Simulation summary

Crystal; Symmetry; Case; Method; Remark; Result
tetragonal CaZr2Pd9; P4/mmm; neutral v_Pd center (site 3 of 4), 24-site supercell, all Δμ = 0 relative to the elemental phases; r2SCAN+SOC; doubtful: it includes the strain energy of another functional's geometry; E_f 2.1 eV
(100) tetragonal Ca6GaAl surface; I4/mmm; 7.9 Å thick film; hybrid DFT (HSE06); doubtful; density of electronic states g(E) within roughly 0.2 eV on either side of the Fermi level 0.728 states/eV per atom
Ti3WIr2; -; (110) film, about 9 Å thick ({110} on the underlying cubic axes); HSE03; -; density of electronic states g(E) within roughly 0.2 eV on either side of the Fermi level 0.700 states/eV per atom
(110) cubic HfAgCuIn surface; F-43m; 9.2 Å thick film; DFT (r2SCAN); -; "average nearest-neighbor distance 2.769 Å; film thickness (nucleus to nucleus) 7.763 Å; shortest interatomic distance 2.694 Å"
(001) tetragonal Ba2InO4 surface; I4/mmm; 13.2 Å thick film; PET-MAD-S 1.6 (machine-learned potential); -; γ_surf 0.6 J m⁻²
orthorhombic CaAl2Se4; Cccm; In_Al center, 1/12 substitution; DFT (PBEsol); -; energy of substitution 1.1 eV
rhombohedral Ti7Al6; R-3m; neutral v_Al center, titanium-rich, 52 atoms/cell; PET-MAD-S 1.6 (machine-learned potential); -; E_f 1.0 eV
(100) tetragonal AgCuIn2Se4 surface; I-42m; 8.9 Å thick film; r2SCAN+D3(BJ); -; ionization potential (IP) 5.7 eV
(001) cubic MnTiF6 surface; Fm-3m; 11.9 Å thick film; HISS; -; computed band gap 4.9 eV
orthorhombic TiSnSi2O8; Pmmm; -; DFT-LDA; doubtful: it includes the strain energy of another functional's geometry; E_mix (ref. TiSiO4 and SnSiO4, both Pmmm) 13.23 meV per atom
trigonal Sr5NbV3O15; P3m1; -; hybrid DFT (HSE06); -; "density ρ 5.245 g/cm^3; average nearest-neighbor distance 1.985 Å; unit-cell parameter a 5.485 Å; unit-cell edge length c 11.22 Å; average distance from Nb to its 3 nearest neighbors 1.925 Å; average distance from V to its 3 nearest neighbors 1.718 Å"
orthorhombic PtIn5; Fmmm; -; DFT (PBEsol); -; density of electronic states g(E) within roughly 0.4 eV on either side of the Fermi level 0.257 states/eV per atom
cubic Li2RhGa; F-43m; neutral v_Rh center, 32-site supercell, all Δμ = 0 relative to the elemental phases; DFT (r2SCAN); -; E_f 1.3 eV
cubic Bi2Pd; Pa-3; neutral Pd_Bi center, 24-site supercell; HSE12; -; density of electronic states g(E) within roughly 0.4 eV on either side of the Fermi level 0.386 states/eV per atom
L12 TaCo3; Pm-3m; Bi substituting for Ta, 1 in 8; optPBE-vdW; -; energy of substitution 3.1 eV
monoclinic Mg3Zn4S7; Cm; neutral v_Zn center (site 2 of 4), 42-site supercell; DFT-LDA; doubtful: the moment doesn't fit the electron count, so bands are partly filled on this k-mesh; "total spin moment ms of the cell 1.832 μ_B; max. atomic spin moment ms 0.322 μ_B"
trigonal BaLaNi2As2; P-3m1; -; PBEsol+DMFT; -; "max. long-lived d moment (PM state) 0.103 μ_B; largest instantaneous d-electron local moment 0.968 μ_B"
monoclinic Pd3Au7; C2/m; -; EAM (force field); -; bulk modulus B0 174 GPa
(110) tetragonal Mg2Pd3Zn surface; P4/mmm; 8.4 Å thick film; r2SCAN-L; -; workfunction 4.1 eV
monoclinic GeAs5; C2/m; -; PBEsol+D3(BJ); -; density of electronic states g(E) within roughly 0.4 eV on either side of the Fermi level 0.417 states/eV per atom
monoclinic Ti2Ta3Si4; P2_1/c; -; r2SCAN+SOC; -; density of electronic states g(E) within roughly 0.4 eV on either side of the Fermi level 0.406 states/eV per atom
(100) tetragonal CsNa2CuS2 surface; I4/mmm; 9.9 Å thick film; HSE12; -; EA 1.7 eV
Ca2NiWO6; P21/c; Pt substituting for Ni, 1 in 4; r2SCAN+rVV10; -; "total spin moment ms of the cell 6 μ_B; max. atomic spin moment ms 1.679 μ_B"
6H-SiC; -; Mo_Si center (site 3 of 3), 1/24 substitution; mBEEF; doubtful: it includes the strain energy of another functional's geometry; energy of substitution 4.2 eV